Ga2LaMn2 in I4/mmm, no. 139
functional: MACE-MPA-0 (machine-learned potential)
remark: not the ground state
G_Hill: 29.90 GPa
isotropic Young's modulus in the Voigt–Reuss–Hill (VRH) scheme: 78.14 GPa
second-order elastic constant C11: 89.99 GPa
second-order elastic constant C12: 39.30 GPa
second-order elastic constant C13: 64.70 GPa
second-order elastic constant C33: 113.3 GPa

Hg3SeTe5Zn3 in P3m1, no. 156
functional: PET-MAD-S 1.6 (machine-learned potential)
G_Hill: 17.24 GPa
isotropic Young's modulus in the Voigt–Reuss–Hill (VRH) scheme: 45.72 GPa
second-order elastic constant C11: 64.38 GPa
second-order elastic constant C12: 32.98 GPa
second-order elastic constant C13: 28.27 GPa
second-order elastic constant C33: 88.06 GPa

CCdN2 in C2/m, no. 12
functional: GGA-PBEsol
G_Hill: 24.26 GPa
isotropic Young's modulus in the Voigt–Reuss–Hill (VRH) scheme: 67.24 GPa
VRH Poisson's ratio: 0.386
polycrystalline longitudinal elastic wave velocity vl: 5.202 km s⁻¹
aggregate shear-wave velocity VS: 2.241 km s⁻¹
Debye temperature from elastic constants: 319.8 K

BeTe2Zn in Pmn21, no. 31
functional: PET-MAD-S 1.6+D3(BJ) (machine-learned potential)
G_Hill: 31.40 GPa
isotropic Young's modulus in the Voigt–Reuss–Hill (VRH) scheme: 78.46 GPa
VRH Poisson's ratio: 0.250
polycrystalline longitudinal elastic wave velocity vl: 4.144 km s⁻¹
aggregate shear-wave velocity VS: 2.394 km s⁻¹
Debye temperature from elastic constants: 270.7 K

BaO4Y2 in Cmcm, no. 63
functional: MACE-MPA-0 (machine-learned potential)
G_Hill: 50.49 GPa
isotropic Young's modulus in the Voigt–Reuss–Hill (VRH) scheme: 130.7 GPa
VRH Poisson's ratio: 0.294
polycrystalline longitudinal elastic wave velocity vl: 5.608 km s⁻¹
aggregate shear-wave velocity VS: 3.028 km s⁻¹
Debye temperature from elastic constants: 396.6 K
observed: BaO4Y2 (orthorhombic, Pnma): Young's modulus 108 GPa

CaO3Zn2 in Immm, no. 71
functional: GGA-PBEsol
G_Hill: 52.87 GPa
isotropic Young's modulus in the Voigt–Reuss–Hill (VRH) scheme: 140.4 GPa
VRH Poisson's ratio: 0.328
polycrystalline longitudinal elastic wave velocity vl: 6.239 km s⁻¹
aggregate shear-wave velocity VS: 3.155 km s⁻¹

B3O6Sb in C2, no. 5
functional: GGA-PBEsol
G_Hill: 34.12 GPa
isotropic Young's modulus in the Voigt–Reuss–Hill (VRH) scheme: 83.65 GPa
VRH Poisson's ratio: 0.226
polycrystalline longitudinal elastic wave velocity vl: 5.082 km s⁻¹
aggregate shear-wave velocity VS: 3.025 km s⁻¹

AgAlO8Se2 in C2/m, no. 12
functional: PET-MAD-S 1.6 (machine-learned potential)
G_Hill: 30.27 GPa
isotropic Young's modulus in the Voigt–Reuss–Hill (VRH) scheme: 76.86 GPa
VRH Poisson's ratio: 0.270
polycrystalline longitudinal elastic wave velocity vl: 4.624 km s⁻¹
aggregate shear-wave velocity VS: 2.597 km s⁻¹
Debye temperature from elastic constants: 366.1 K

Sr2TeI2 in P-3m1
functional: PET-MAD-S 1.6+D3(BJ) (machine-learned potential)
G_Hill: 8.80 GPa
isotropic Young's modulus in the Voigt–Reuss–Hill (VRH) scheme: 22.53 GPa
second-order elastic constant C11: 34.53 GPa
second-order elastic constant C12: 11.64 GPa
second-order elastic constant C13: 11.58 GPa
second-order elastic constant C33: 20.06 GPa

ordered K0.5Na0.5TaO3 in Fm-3m, no. 225
functional: MACE-MPA-0+D3(BJ) (machine-learned potential)
G_Hill: 110.7 GPa
isotropic Young's modulus in the Voigt–Reuss–Hill (VRH) scheme: 277.2 GPa
second-order elastic constant C11: 409.0 GPa
second-order elastic constant C12: 75.64 GPa
second-order elastic constant C44: 83.63 GPa
VRH Poisson's ratio: 0.253

Ga6P5Sb in P3m1, no. 156
functional: PET-OMat-S (machine-learned potential)
G_Hill: 40.73 GPa
isotropic Young's modulus in the Voigt–Reuss–Hill (VRH) scheme: 101.5 GPa
second-order elastic constant C11: 121.3 GPa
second-order elastic constant C12: 42.86 GPa
second-order elastic constant C13: 30.27 GPa
second-order elastic constant C33: 149.5 GPa

IrNiSi4 in R-3m, no. 166
functional: PET-OMat-S (machine-learned potential)
G_Hill: 33.18 GPa
isotropic Young's modulus in the Voigt–Reuss–Hill (VRH) scheme: 93.01 GPa
second-order elastic constant C11: 195.5 GPa
second-order elastic constant C12: 131.6 GPa
second-order elastic constant C13: 137.4 GPa
second-order elastic constant C33: 213.9 GPa

C6Nb3Ta2Ti in P3m1, no. 156
functional: MACE-MPA-0 (machine-learned potential)
G_Hill: 195.2 GPa
isotropic Young's modulus in the Voigt–Reuss–Hill (VRH) scheme: 489.6 GPa
second-order elastic constant C11: 577.1 GPa
second-order elastic constant C12: 189.7 GPa
second-order elastic constant C13: 224.8 GPa
second-order elastic constant C33: 554.1 GPa

Ag3GaIn2O6 in C2/m, no. 12
functional: r²SCAN
G_Hill: 36.47 GPa
isotropic Young's modulus in the Voigt–Reuss–Hill (VRH) scheme: 100.4 GPa
max. Γ phonon freq. (computed cell): 629.4 cm⁻¹
mixing energy relative to AgInO2 and AgGaO2 in the R-3m structure: 13.43 meV/atom
VRH Poisson's ratio: 0.377
polycrystalline longitudinal elastic wave velocity vl: 5.062 km s⁻¹

Ba2Br6KTl in R3, no. 146
functional: PET-MAD-S 1.6 (machine-learned potential)
G_Hill: 3.89 GPa
isotropic Young's modulus in the Voigt–Reuss–Hill (VRH) scheme: 10.79 GPa
second-order elastic constant C11: 23.02 GPa
second-order elastic constant C12: 16.86 GPa
second-order elastic constant C13: 12.72 GPa
second-order elastic constant C33: 17.72 GPa

ordered GaAs0.8Sb0.2 in I-4, no. 82
functional: GGA-PBEsol
G_Hill: 40.24 GPa
isotropic Young's modulus in the Voigt–Reuss–Hill (VRH) scheme: 100.1 GPa
second-order elastic constant C11: 110.9 GPa
second-order elastic constant C12: 37.90 GPa
second-order elastic constant C13: 46.31 GPa